- shandite-type Pd₃Pb₂S₂, [11-20] axis strained uniaxially by -1%: DFT-PBEsol cell volume per atom 20.0 Å3/atom